Compound & Functional & Remark & Result \\
\hline
GB diffusion of Pt in the Σ5 (210)[001] symmetric tilt GB of fcc Rh & PBEsol & the same calculation in r2SCAN missed its lab check & relative stability of substitutional Pt (energy above the lowest-energy Pt state there) 0.00 eV; substitutional platinum–rhodium vacancy pair energy relative to the most stable platinum state there 1.24 eV; ΔE$_{int}$ for Pt (interstitial or interstitialcy, relative to the most stable Pt state there) 1.29 eV \\
Pt diffusion along the symmetric tilt grain boundary of hcp Ru with boundary plane (11$\bar{2}$1) and tilt axis [1$\bar{1}$00] & RPBE & the same calculation in r2SCAN missed its lab check & relative stability of substitutional Pt (energy above the lowest-energy Pt state there) 0.00 eV; substitutional platinum–ruthenium vacancy pair energy relative to the most stable platinum state there 1.62 eV \\